First-principles data

amorphous indium zinc oxide with an atomic In:Zn ratio of 1:1, O atom (bonded to 3 In and 1 Zn; 3.71 Å from the defect) at an O vacancy (charge 0; the missing O was bonded to 4 In; nearest metals In at 1.7 Å, In at 2.2 Å, In at 2.3 Å, In at 2.6 Å and Zn at 3.1 Å) by HSE06 on r2SCAN geometries (remark: such values missed their lab check; a learned potential made the glass; includes a lasting rearrangement of the glass) -> ¹⁷O NMR quadrupolar coupling parameter C_Q -1.80 MHz
amorphous In-Ga-Zn-O (In:Ga:Zn = 1:1:4), O atom (bonded to 2 In and 1 Zn; 1.81 Å from the defect) at interstitial H (charge +1; as a hydroxyl; nearest metals In at 2.5 Å, Zn at 2.5 Å, Zn at 2.5 Å, Zn at 2.7 Å and In at 2.8 Å) by r2SCAN (remark: such values missed their lab check; a learned potential made the glass; includes a lasting rearrangement of the glass) -> ¹⁷O NMR quadrupolar coupling parameter C_Q 3.40 MHz, η (EFG) 0.52
amorphous InGaZnO4 of low density (5.24 g/cm³), O atom (bonded to 3 In; 3.81 Å from the defect) at an O vacancy holding one H (charge +1; as H on metal; the missing O was bonded to 1 In, 1 Ga and 1 Zn; nearest metals Zn at 1.9 Å, In at 2.2 Å, Zn at 2.7 Å, Ga at 2.9 Å and In at 3.2 Å) by HSE06 on r2SCAN geometries (remark: such values missed their lab check; a learned potential made the glass) -> ¹⁷O NMR quadrupolar coupling parameter C_Q 4.95 MHz
amorphous Ga2O3, O atom (bonded to 3 Ga; 3.20 Å from the defect) at an O vacancy (charge 0; the missing O was bonded to 2 Ga; nearest metals Ga at 1.3 Å, Ga at 1.6 Å, Ga at 3.0 Å, Ga at 3.5 Å and Ga at 3.7 Å) by r2SCAN (remark: such values missed their lab check; a learned potential made the glass; includes a lasting rearrangement of the glass) -> ¹⁷O NMR quadrupolar coupling parameter C_Q 5.50 MHz, η (EFG) 0.66
amorphous In-Ga-Zn-O (In:Ga:Zn = 10:1:1), O atom (bonded to 3 In and 1 Zn; 3.58 Å from the defect) at an O vacancy (charge 0; the missing O was bonded to 2 In and 1 Ga; nearest metals In at 1.7 Å, In at 1.8 Å, Ga at 2.2 Å, In at 3.6 Å and Zn at 3.8 Å) by r2SCAN (remark: such values missed their lab check; a learned potential made the glass; it may ionize in a larger cell) -> ¹⁷O NMR quadrupolar coupling parameter C_Q 3.83 MHz, η (EFG) 0.76
amorphous In-Ga-Zn oxide (In:Ga:Zn = 2:1:1), O atom (bonded to 1 In and 2 Ga; 2.78 Å from the defect) at an O vacancy (charge +2; the missing O was bonded to 3 In; nearest metals In at 2.2 Å, In at 2.5 Å, Ga at 2.7 Å, Zn at 2.7 Å and Zn at 2.8 Å) by LAK on r2SCAN geometries (remark: such values missed their lab check; a learned potential made the glass; includes a lasting rearrangement of the glass) -> ¹⁷O NMR quadrupolar coupling parameter C_Q 4.93 MHz
amorphous In-Ga-Zn-O (In:Ga:Zn = 3:1:2), O atom (bonded to 2 In and 1 Ga; 1.75 Å from the defect) at interstitial H (charge +1; as a hydroxyl; nearest metals In at 2.5 Å, Zn at 2.5 Å, Zn at 2.5 Å, Ga at 2.7 Å and Ga at 3.0 Å) by r2SCAN (remark: such values missed their lab check; a learned potential made the glass) -> ¹⁷O NMR quadrupolar coupling parameter C_Q 3.77 MHz, η (EFG) 0.55
amorphous In-Ga-Zn-O (In:Ga:Zn = 3:1:1), O atom (bonded to 3 In and 1 Zn; 2.66 Å from the defect) at interstitial H (charge -1; as a hydroxyl; nearest metals In at 2.4 Å, In at 2.5 Å, In at 2.9 Å, Ga at 2.9 Å and Ga at 3.3 Å) by r2SCAN (remark: such values missed their lab check; a learned potential made the glass; metals trap two of the electrons, and in HSE06 such forms are almost never as stable as charge +1) -> ¹⁷O NMR quadrupolar coupling parameter C_Q 3.34 MHz, η (EFG) 0.72
amorphous In-Ga-Zn-O (In:Ga:Zn = 2:2:1), O atom (bonded to 2 Ga and 1 Zn at 1.83 to 1.94 Å), pristine, quenched model 8 by LAK on r2SCAN geometries (remark: such values missed their lab check; a learned potential made the glass) -> ¹⁷O NMR quadrupolar coupling parameter C_Q 5.42 MHz
amorphous In-Ga-Zn-O (In:Ga:Zn = 5:1:3), O atom (bonded to 2 In and 1 Zn; 3.17 Å from the defect) at interstitial H (charge -1; as a hydroxyl; nearest metals Zn at 2.7 Å, In at 2.8 Å, In at 2.8 Å, In at 2.8 Å and Zn at 2.9 Å) by r2SCAN (remark: such values missed their lab check; a learned potential made the glass; it may ionize in a larger cell; metals trap two of the electrons, and in HSE06 such forms are almost never as stable as charge +1; includes a lasting rearrangement of the glass) -> ¹⁷O NMR quadrupolar coupling parameter C_Q 4.31 MHz, η (EFG) 0.26
amorphous indium gallium oxide with an atomic In:Ga ratio of 1:5, O atom (bonded to 2 In and 1 Ga; 1.67 Å from the defect) at an O vacancy holding two H (charge +2; as one H on metal and a hydroxyl; the missing O was bonded to 1 In and 3 Ga; nearest metals Ga at 1.9 Å, Ga at 2.2 Å, Ga at 2.3 Å, In at 2.5 Å and Ga at 3.6 Å) by r2SCAN (remark: such values missed their lab check; a learned potential made the glass) -> ¹⁷O NMR quadrupolar coupling parameter C_Q 4.11 MHz, η (EFG) 0.65
amorphous In-Ga-Zn-O (In:Ga:Zn = 1:1:2), O atom (bonded to 1 In and 3 Zn; 3.43 Å from the defect) at interstitial H (charge -1; as a hydroxyl; nearest metals Ga at 2.3 Å, Zn at 2.4 Å, Zn at 2.5 Å, Zn at 2.5 Å and In at 3.1 Å) by r2SCAN (remark: such values missed their lab check; a learned potential made the glass; it may ionize in a larger cell; metals trap two of the electrons, and in HSE06 such forms are almost never as stable as charge +1) -> ¹⁷O NMR quadrupolar coupling parameter C_Q -2.04 MHz, η (EFG) 0.89